When the reaction NH2NH* → NH2* + NH* on Hf/N-terminated HfN(100) is calculated with harmonic transition-state theory on rev-vdW-DF2 (remark: this method missed its lab check on barriers; the program warned about an electronic state), the 200 °C forward rate constant, log10(k/s⁻¹) is 7.0, the 300 °C forward rate constant, log10(k/s⁻¹) is 8.2, the 400 °C forward rate constant, log10(k/s⁻¹) is 9.0 and the log10(k_rev/s⁻¹) at 300 °C, per site at unit coverages is -4.6.
When the elementary step HBr(ads) + O(ads) → OH(ads) + Br(ads) on Mo(110) is calculated with harmonic transition-state theory on RPBE//rev-vdW-DF2, the lg(kf/s⁻¹) at 200 °C, site-normalised, unit coverages is 11.5, the lg(kf/s⁻¹) at 300 °C, site-normalised, unit coverages is 11.7, the lg(kf/s⁻¹) at 400 °C, site-normalised, unit coverages is 11.8 and the log10(k_rev/s⁻¹) at 300 °C, per site at unit coverages is 1.3.
When the reaction Ru(PhEt)(chd)* + O* → Ru(cyclo[C(CHCH3)CHCHCHCHCH])(chd)* + OH* on Ru(0001) (PhEt: ethylbenzene, chd: 1,3-cyclohexadiene) is calculated with harmonic transition-state theory on rev-vdW-DF2 (remark: this method missed its lab check on barriers), the lg(kf/s⁻¹) at 200 °C, site-normalised, unit coverages is -0.2, the lg(kf/s⁻¹) at 300 °C, site-normalised, unit coverages is 2.2, the lg(kf/s⁻¹) at 400 °C, site-normalised, unit coverages is 3.9 and the log10(k_rev/s⁻¹) at 300 °C, per site at unit coverages is -15.2.
We ran harmonic transition-state theory on RPBE//rev-vdW-DF2 on the reaction Mo((CH3)3CN)2(NH)* → Mo((CH3)3CN)(NH)* + (CH3)3CN* on Mo/N-terminated β-Mo2N(001) (remark: the program warned about an electronic state) and found that its 200 °C forward rate constant, log10(k/s⁻¹) is -0.8, its 300 °C forward rate constant, log10(k/s⁻¹) is 1.6, its 400 °C forward rate constant, log10(k/s⁻¹) is 3.2 and its log10(k_rev/s⁻¹) at 300 °C, per site at unit coverages is 0.7.
When SiH2CH3* dissociation to SiHCH3* + H* at the (111) surface of copper is calculated with harmonic transition-state theory on rev-vdW-DF2 (remark: this method missed its lab check on barriers), the 200 °C forward rate constant, log10(k/s⁻¹) is 10.3, the 300 °C forward rate constant, log10(k/s⁻¹) is 10.8, the 400 °C forward rate constant, log10(k/s⁻¹) is 11.1 and the log10(k_rev/s⁻¹) at 300 °C, per site at unit coverages is 11.1.
We ran harmonic transition-state theory on r2SCAN+rVV10//rev-vdW-DF2 on the conversion of surface-bound RhF5 and AlH3F into surface-bound RhHF5 and AlH2F on Rh(111) (remark: the same calculation in rev-vdW-DF2 missed its lab check on barriers; a much lower path may exist; only an estimate, as no saddle converged; the slab's lower magnetic state isn't used; further bonds break past the saddle) and found that its lg(kf/s⁻¹) at 200 °C, site-normalised, unit coverages is -12.6, its lg(kf/s⁻¹) at 300 °C, site-normalised, unit coverages is -8.1 and its lg(kf/s⁻¹) at 400 °C, site-normalised, unit coverages is -5.0.
When cleavage of hydrogen from surface-bound CH2NCH, with CHNCH and H both staying adsorbed, on tetragonal MoSi2(112) terminated by silicon is calculated with harmonic transition-state theory on r2SCAN+rVV10//rev-vdW-DF2 (remark: the same calculation in rev-vdW-DF2 missed its lab check on barriers; the surface itself rearranges; the barrier may be too low, as DFT didn't follow the whole path), the 200 °C forward rate constant, log10(k/s⁻¹) is 0.0, the 300 °C forward rate constant, log10(k/s⁻¹) is 2.3, the 400 °C forward rate constant, log10(k/s⁻¹) is 3.9 and the log10(k_rev/s⁻¹) at 300 °C, per site at unit coverages is 3.9.
When H atom transfer from adsorbed CH3CHCH3 to the Si-terminated C54-TiSi2(111) surface, leaving CH3CCH3* is calculated with harmonic transition-state theory on RPBE//rev-vdW-DF2, the 200 °C forward rate constant, log10(k/s⁻¹) is 3.0, the 300 °C forward rate constant, log10(k/s⁻¹) is 4.7, the 400 °C forward rate constant, log10(k/s⁻¹) is 5.9 and the log10(k_rev/s⁻¹) at 300 °C, per site at unit coverages is 10.9.
When decomposition of surface-bound Ir(CF3C(O)CC(CF3)O) to adsorbed Ir and adsorbed CF3C(O)CC(CF3)O on iridium (111) is calculated with harmonic transition-state theory on rev-vdW-DF2 (remark: this method missed its lab check on barriers), the 200 °C forward rate constant, log10(k/s⁻¹) is 2.5, the 300 °C forward rate constant, log10(k/s⁻¹) is 4.5, the 400 °C forward rate constant, log10(k/s⁻¹) is 5.8 and the log10(k_rev/s⁻¹) at 300 °C, per site at unit coverages is 7.5.